Computed values

Formula & Space group & Case & Method & Theoretical band gap E$_g$ [eV] & measured \\
\hline
CoFe$_3$S$_6$ & R$\bar{3}$ & - & PBEsol+SOC & 0.00 & - \\
Al$_4$NiPtRh$_2$ & Amm2 & under 10 GPa & HSE06 & 0.00 & - \\
WRu2Zn & P4/mmm & on the lattice of WCo2Zn & HSE12 & 0.00 & - \\
AgAuGa2Se4 & I-4 & +2.25% uniaxial strain along [100] & HSE06 & 0.80 & - \\
Al$_2$AsGa$_4$N$_3$P$_2$ & R3 & (0001)-plane biaxial strain: +0.8% & r²SCAN & 0.00 & - \\
SnS2O8 & C2/m & at 2 GPa & GW (G0W0@HSE06) & 6.44 & - \\
Sn2Cd2S3Se & P4/mmm & - & PBEsol & 0.00 & - \\
C$_8$H$_{10}$ & Pbca & -4.5% (100) biaxial strain, out-of-plane dimension fixed & HSE06+D3 & 6.87 & - \\
S$_2$SnWY$_4$ & P2/m & - & HSE03 & 0.00 & - \\
O$_2$Te & P$\bar{4}$2$_1$m & - & DSH & 4.78 & O2Te (α, P41212): optical gap 3.75 eV \\
B$_2$CrMo & Amm2 & - & optB88-vdW & 0.00 & - \\
double perovskite MoCoBa$_2$O$_6$ & - & - & r²SCAN & 0.00 & - \\